Simulation summary

compound  case  method  remark  depth coordinate of the projectile at time 1.2 fs [Å]  depth coordinate of the projectile at time 7.1 fs [Å]  depth coordinate of the projectile at time 13.1 fs [Å]  depth coordinate of the projectile at time 19.5 fs [Å]  depth coordinate of the projectile at time 29.1 fs [Å]  depth coordinate of the projectile at time 36.9 fs [Å]
Mo(110), with half a layer of O in threefold hollows (2×1)  one impact of a neutral 25 eV Ar atom, incident along the normal, on a line that passes 0.72 Å from O 1.1 Å above the top and 0.97 Å from Mo 0.1 Å below the top, slab at 0 K, depths below the host's highest atom, negative above it  r2SCAN molecular dynamics  one trajectory, not a mean  -4.34  -3.69  -3.04  -2.40  -1.73  -1.48